transition-state theory on rev-vdW-DF2//r2SCAN+rVV10 gives the reaction CoCp(CO)2 → C7H4CoO2* + H* (by C-H scission; CoCp(CO)2 = dicarbonyl(cyclopentadienyl)cobalt) at a full inhibitor layer of butanethiol (bound by BuSH → C4H9S* + ½ H2; 5.7 per nm²), less one molecule per cell, on clean (0001) surface of ruthenium (A = 1.57 nm², P = 10 Pa) (remark: not checked against measurements; assumes that the H is carried off; with estimated vibrations) a log10 of the net rate per site in s⁻¹, ignoring competing reactions (150 °C) of -6.2, a log10 of the net rate per site in s⁻¹, ignoring competing reactions (250 °C) of -5.3 and a log10 of the net rate per site in s⁻¹, ignoring competing reactions (350 °C) of -4.7.
transition-state theory on HSE06-D3(BJ)//r2SCAN+rVV10 predicts that the reaction [C5H15N2Si]* + Ru(tmm)(CO)3 → [C5H15N2Si]Ru(tmm)(CO)2* + CO (Ru(tmm)(CO)3 = tricarbonyl(trimethylenemethane)ruthenium) at a full inhibitor layer of tris(dimethylamino)(methyl)silane (bound by SiMe(NMe2)3 + H* → SiC5H15N2* + C2H7N; 1.4 per nm²) on amorphous SiO2 with 4.1 OH per nm² (1.45 nm² cell, gas at 10 Pa) (remark: not checked against measurements; an unconfirmed saddle; one patch of a glass that a learned potential made; the slab has a lower form; with estimated vibrations) has a log10 of the net rate per site in s⁻¹, ignoring competing reactions (150 °C) of -19.7, a log10 of the net rate per site in s⁻¹, ignoring competing reactions (250 °C) of -16.3 and a log10 of the net rate per site in s⁻¹, ignoring competing reactions (350 °C) of -13.9.
transition-state theory on rev-vdW-DF2//r2SCAN+rVV10 predicts that the reaction [C2H3O2]* + MoO2Cl2 → Cl* + [C2H3O2]MoO2Cl at a full inhibitor layer of acetic acid (bound by AcOH + NH2* → C2H3O2* + NH3; 4.3 per nm²), less one molecule per cell, on amorphous Si$_{3}$N$_{4}$ with 4.3×10¹⁴ cm⁻² NH$_{2}$ and 4.3×10¹⁴ cm⁻² NH (A = 1.16 nm², P = 10 Pa) (remark: not checked against measurements; from a constrained structure, not a true saddle; its edge-sharing tetrahedra may be unusually reactive; one patch of a glass that a learned potential made; the slab has a lower form; with estimated vibrations) has a log10 of the net rate per site in s⁻¹, ignoring competing reactions (250 °C) of -7.6, a log10 of the net rate per site in s⁻¹, ignoring competing reactions (400 °C) of -6.0 and a log10 of the net rate per site in s⁻¹, ignoring competing reactions (550 °C) of -5.0.